Q: What does r2SCAN+D3(BJ) give for a wolframite-type ScTaO4(010) slab (5.7 Å film)?
A: The ionisation energy is 7.56 eV.